DFT results

Within r²SCAN, a (211)-oriented cubic Nb3Ru surface (Fm-3m) is found to have a surface formation energy of 2.74 J m⁻².
Within r²SCAN, tetragonal BNNiSc (P4/nmm) is found to have a net magnetic moment μ of 0.00 μ_B/atom.
triclinic CsGa5Se9Te3Zn4 (P1) was studied in derived from HSE06, and from the study of doping limits (r2SCAN+rVV10, against HSE06's band edges), where its Fermi energy range ΔE_F between the two doping limits equals 0.81 eV.
Within r²SCAN, rhombohedral Ag21Be3Mg8 (R3m) is found to have a net magnetic moment μ of 0.00 μ_B/atom.
rhombohedral Ag3NaO12Ru4 (R-3m) was studied in r²SCAN, where its maximum on-site magnetic moment equals 1.44 μB, its saturation magnetisation μ_0M_s equals 0.00 T and its ferromagnetic stabilization energy relative to the lowest competing magnetic order equals -74 meV per magnetic atom.
Within r²SCAN, tetragonal BeCuGeN4P (I-4) is found to have a bulk modulus of 217 GPa.
monoclinic copper(II) oxide (P2_1/c) was studied in r2SCAN+U+rVV10, where its ρ equals 6.47 g/cm3 and its energy above the lowest-energy combination of other phases equals 19 meV atom⁻¹. As measured, CuO (tenorite, C2/c) has a density of 6.4 g/cm³.
Within r2SCAN+rVV10, triclinic S13V7 (P-1) is found to have a ρ of 3.54 g/cm3, an energy above the lowest-energy combination of other phases of 37 meV atom⁻¹ and a cohesive energy E_c of 4.80 eV/atom.